Calculations on Cu<sub>2</sub>InGaTe<sub>4</sub> (I-4) with DFT (r2SCAN) yield a formation energy of -0.35 eV/atom.